Computed values

PBE+D3(BJ) predicts that a sheet of HfNbS4 (space group P2/m) (2 layers) has a mean nearest-neighbor separation of 2.488 Å, a height difference Δz between the highest and lowest atoms of 8.798 Å and an average layer-to-layer distance of 5.755 Å. DFT (PBEsol) gives an AgCoAl(110) slab (space group I4mm, tetragonal) (6.1 Å film) a mean nearest-neighbor separation of 2.439 Å, an extent of the slab's atomic coordinates along the surface normal of 4.223 Å and a closest atom–atom distance of 2.275 Å. DFT (PBEsol) gives the (010) surface of W2GeSi3 (space group Amm2) (6.9 Å film) a mean nearest-neighbor separation of 2.533 Å, an extent of the slab's atomic coordinates along the surface normal of 5.069 Å and a closest atom–atom distance of 2.465 Å. DFT (PBEsol) gives the (001) surface of ZrSi2 (space group Cmcm) (9.1 Å film) a mean nearest-neighbor separation of 2.528 Å, an extent of the slab's atomic coordinates along the surface normal of 7.558 Å and a closest atom–atom distance of 2.370 Å. DFT (PBEsol) gives an elemental bismuth-I(11-20) slab (13.6 Å film) a mean nearest-neighbor separation of 3.030 Å, an extent of the slab's atomic coordinates along the surface normal of 11.10 Å and a closest atom–atom distance of 3.024 Å. r2SCAN meta-GGA gives the (110) surface of Nb2TaCN2 (space group I4mm) (8.8 Å film) a mean nearest-neighbor separation of 2.139 Å, an extent of the slab's atomic coordinates along the surface normal of 7.213 Å and a closest atom–atom distance of 2.095 Å. PBE+D3(BJ) predicts that a sheet of HfSTe (space group P3m1) (3 layers) has a mean nearest-neighbor separation of 2.652 Å, a height difference Δz between the highest and lowest atoms of 15.76 Å and an average layer-to-layer distance of 6.262 Å. DFT (PBEsol) predicts that a Ni2TlS2(100) slab (space group I4/mmm, tetragonal) (3.7 Å film) has a mean nearest-neighbor separation of 2.276 Å, an extent of the slab's atomic coordinates along the surface normal of 2.073 Å and a closest atom–atom distance of 2.070 Å. DFT-LDA predicts that the (001) surface of low cristobalite (silicon dioxide) (12.0 Å film) has a mean nearest-neighbor separation of 1.593 Å, an extent of the slab's atomic coordinates along the surface normal of 10.87 Å and a closest atom–atom distance of 1.519 Å. DFT (PBE) predicts that an Ir2B3(100) slab (space group C2/m, monoclinic) (5.2 Å film) has a mean nearest-neighbor separation of 1.964 Å, an extent of the slab's atomic coordinates along the surface normal of 3.829 Å and a closest atom–atom distance of 1.789 Å. DFT (PBEsol) predicts that the (010) surface of PbZnS2 (space group Cm) (7.5 Å film) (remark: doubtful: the cells may differ in a second way, such as a distortion that only some of them made, so their differences needn't come from the stated change) has a mean nearest-neighbor separation of 2.408 Å, an extent of the slab's atomic coordinates along the surface normal of 7.185 Å and a closest atom–atom distance of 2.229 Å. DFT (PBEsol) gives a Li4AuCuSb2(11-20) slab (space group R3m, rhombohedral) (11.3 Å film) a mean nearest-neighbor separation of 2.625 Å, an extent of the slab's atomic coordinates along the surface normal of 9.767 Å and a closest atom–atom distance of 2.461 Å. DFT (PBEsol) gives a thin film exposing the (001) face of zinc tungsten oxide (ZnWO4) (about 7 Å thick, with S for the outermost O) a mean nearest-neighbor separation of 1.940 Å, a height difference Δz between the highest and lowest atoms of 7.930 Å and a distance from a substituted site to the nearest host atom in the film of 2.157 Å. r2SCAN meta-GGA predicts that a 2H-gallium(III) antimonide(10-10) slab (14.9 Å film) has a mean nearest-neighbor separation of 2.632 Å, an extent of the slab's atomic coordinates along the surface normal of 13.05 Å and a closest atom–atom distance of 2.571 Å. DFT (PBEsol) predicts that a thin film exposing the (0001) face of aluminium oxide (Al2O3) (about 9 Å thick, with Ga for the outermost Al) has a mean nearest-neighbor separation of 1.821 Å, a height difference Δz between the highest and lowest atoms of 6.894 Å and a distance from a substituted site to the nearest host atom in the film of 1.764 Å. PBE+D3(BJ) predicts that a sheet of Sb2Se3 (space group Pnma) (2 layers) has a mean nearest-neighbor separation of 2.675 Å, a height difference Δz between the highest and lowest atoms of 11.24 Å and an average layer-to-layer distance of 5.967 Å.